First-principles data

1. bare Ru(0001) slab, reaction [CH3O3S]* + Ru(tmm)(CO)3 → [CH3O3S]Ru(tmm)(CO)2* + CO (Ru(tmm)(CO)3 = tricarbonyl(trimethylenemethane)ruthenium) at a full inhibitor layer of methanesulfonic acid (bound by MeSO3H → CH3SO3* + ½ H2; 5.7 per nm²), 10 Pa gas pressure, 1.57 nm² cell: transition-state theory on r2SCAN+rVV10 (remark: not checked against measurements; an unconfirmed saddle; with estimated vibrations) Arrhenius activation energy of the reaction from the adsorbed state (250 °C) 1.52 eV, log10 of the prefactor of the reaction from the adsorbed state in s⁻¹ (250 °C) 12.5, log10 of the rate constant of the reaction from the adsorbed state in s⁻¹ (250 °C) -2.2, log10 of the reaction probability per collision (250 °C) -16.9